| formula | symmetry | functional | result |
|---|---|---|---|
| Ba15CuHf16O48 | I4mm, No. 107 | DFT (PBEsol) | bulk modulus B 165 GPa |
| orthorhombic Ni4Nb2O9(102) surface | Pbcn, No. 60 | r2SCAN+rVV10 | surface energy γ 1.62 J/m² |
| AgBiO2 | P21/m, No. 11 | r2SCAN+D4 | exfoliation energy 32.32 meV/Å² |
| Mn6Si2B(11-20) surface | P-62m, No. 189 | r2SCAN meta-GGA | surface energy γ 1.94 J/m² |
| defect chalcopyrite ZnIn2Te4(001) surface | - | the study of adsorption in HSE06 (starting from r2SCAN+rVV10's structures) | HSE06 ΔE_ads(O) 2.00 eV; HSE06 ΔE_ads(S) 0.68 eV; oxygen adsorption energy minus sulfur adsorption energy with the HSE06 hybrid functional 1.32 eV |
| Ag2CdSnTe4 | I-42m, No. 121 | HSE06 hybrid DFT | calculated band gap 0.58 eV |
| TaNb3C4(010) surface | Cmmm, No. 65 | DFT (PBEsol) | surface energy γ 1.69 J/m² |
| Ti5O2(112) surface | C2/c, No. 15 | r2SCAN meta-GGA | work function 3.87 eV |